First-principles data

formula  symmetry  case  method  remark  result  expt.
AgCoGaO3  Pmn21, No. 31  (100) surface plane, d_slab = 6.0 Å  DFT (PBE)  doubtful  electronic density of states near the Fermi level (within about 0.2 eV) 0.334 states/eV per atom  -
MgFe2O3  -  (001) film, approx. thickness 13 Å, Ni instead of the outermost Fe  WC  -  electronic density of states near the Fermi level (within about 0.2 eV) 0.519 states/eV per atom; electron spin polarization in an energy window around E_F -70.61 %; highest spin magnetic moment among all atomic sites 3.577 μB  -
Nb3CN2  P-6m2, No. 187  neutral N vacancy defect (VN), calculated in a cell of 24 atoms  r2SCAN+D3(BJ)  -  electronic density of states near the Fermi level (within about 0.4 eV) 0.329 states/eV per atom  -
HfZr4N5  Immm, No. 71  (010) surface plane, d_slab = 4.5 Å  DFT (PBEsol)  -  mean nearest-neighbour (NN) spacing 2.206 Å; slab thickness d between the centres of the outermost atoms 2.378 Å; minimum distance between any two atoms 2.142 Å  -
In  I-43d, No. 220  (001) surface plane, d_slab = 7.3 Å  DFT (PBEsol)  -  vacuum work function 4.07 eV  In (phase not stated): work function 4.12 eV (polycrystal or average over low-index faces)
RuNiAl3  I4mm, No. 107  (110) surface plane, d_slab = 6.5 Å  DFT (PBE)  -  electronic density of states near the Fermi level (within about 0.2 eV) 0.457 states/eV per atom  -
PtCuAl4  P4/mmm, No. 123  (101) surface plane, d_slab = 10.1 Å  DFT (PBEsol)  -  E_surf 1.36 J/m2  -
Co2PtNi9  P4/mmm, No. 123  Cu dopant on a Ni site (CuNi) (site 4 of 4), dopant: Cu, 11.1%  DFT (PBE)  -  electronic density of states near the Fermi level (within about 0.4 eV) 1.447 states/eV per atom; electron spin polarization in an energy window around E_F -64.97 %; net spin magnetic moment per cell 8.464 μB; highest spin magnetic moment among all atomic sites 1.788 μB  -